When Al4CuCo3 in #156 is calculated with rVV10, the net spin moment is 0.42 μB/atom.